Simulation summary

According to optPBE-vdW, CuCl₂ (P2₁/c) has a bulk modulus B_0 of 21 GPa. At the DFT (PBEsol) level, SnNi₅ (R32) (magnetic ordering: ferromagnetic) shows a net magnetic moment μ of 0.03 μB per atom. According to PET-MAD-S 1.6+D3(BJ) (machine-learned potential), C₄H₅BrAtN₃ (P1̄) has a bulk modulus B_0 of 11 GPa. According to DFT (PBEsol), PtZrGe₄ (P2/m) has a formation energy of -0.17 eV/atom. At the optPBE-vdW level, MgSc2Se4 (I-4) (remark: without LO-TO splitting) shows a highest optical phonon frequency at Γ of 289 cm-1. According to HSE06 hybrid DFT, LuIn2 (P6/mmm) has a formation energy of -0.41 eV/atom. At the DFT (PBEsol) level, LiBrI₆ (R3̄m) shows a CBM effective mass of 0.17 m₀. According to r2SCAN+D3(BJ), SnSe₂ (R3̄m) has a density ρ of 5.731 g/cm^3, an avg. NN distance r_NN of 2.711 angstrom, a lattice constant a of 3.824 angstrom, a c-axis lattice parameter of 18.99 angstrom and an average nearest-neighbor distance at the 6-coordinate Sn site of 2.711 angstrom. Experiment gives SnSe2 (trigonal, P-3m1) a density of 6.01 g/cm³. At the mBJ level, NiCa₂N₂ (I4/mmm) shows a max. atomic spin moment m_s of 1.213 μB. According to BEEF-vdW, CuFe₃ (Pm3̄m) (remark: doubtful; without LO-TO splitting) has a highest optical phonon frequency at Γ of 286 cm-1. According to HSE06 hybrid DFT, HfW3C2N2 (C2/m) has a formation energy of -0.32 eV/atom. At the r2SCAN meta-GGA level, Be₃Cd₃SSe₅ (Cm) shows a CBM effective mass of 0.19 m₀. At the HSE06 hybrid DFT level, NbAu5 (Cmmm) shows a DOS near E_F (about ±0.2 eV) of 0.591 states/eV per atom. At the DFT (PBEsol) level, Al₂Au₂Ni₂TaZr (P3m1) shows a DOS near E_F (about ±0.2 eV) of 0.460 states/eV per atom. At the rev-vdW-DF2 level, PtSi₄ (Ccce) shows a DOS near E_F (about ±0.2 eV) of 0.107 states/eV per atom. According to DFT (PBEsol), Co₃Zr (Pm3̄m) (remark: without LO-TO splitting) has a highest optical phonon frequency at Γ of 265 cm-1. At the DFT-LDA level, HfSrBaS₄ (Cmmm) (+1% biaxial strain parallel to (001)) (remark: doubtful) shows a directionally averaged hole effective mass (harmonic mean) of 0.834 m₀. According to PBEsol+D3(BJ), C₉H₈BrNO₂ (P1̄) has a calculated E_gap of 1.93 eV. According to r2SCANh, Zn₄CdMgS₂Se₄ (P1) has a calculated lowest direct bandgap of 2.634 eV. At the r2SCAN+rVV10 level, Cr2MoSe4Te2 (P3m1) (remark: not the ground state; doubtful) shows a lattice constant a of 3.316 angstrom, a c-axis lattice parameter of 20.51 angstrom, a density ρ of 6.556 g/cm^3, an avg. NN distance r_NN of 2.527 angstrom, a minimum distance from Se to its nearest neighbors of 2.445 angstrom and a first-shell Se bond distance (max.) of 2.446 angstrom. At the HSE06 hybrid DFT level, CaLi₂Ge (Fm3̄m) shows a formation energy of -0.46 eV/atom. At the DFT-LDA level, GaAgSe₂O₈ (C2/m) (uniaxial [001] strain of +3.6%) shows a CBM effective mass of 0.41 m₀. According to PET-OMat-S (machine-learned potential), CoRhMnHf (F4̄3m) has a longitudinal sound speed in the polycrystalline material of 4.627 km/s, a polycrystalline shear wave velocity of 2.430 km/s and a Debye temperature derived from elastic moduli of 328.8 K. According to DFT (PBEsol), Ga₃Sc₂YN₆ (Cm) (lattice fixed to that of YSc₂In₃N₆) (remark: doubtful: a control may not isolate what it is meant to, or may not be quite as described) has a directionally averaged hole effective mass (harmonic mean) of 0.638 m₀.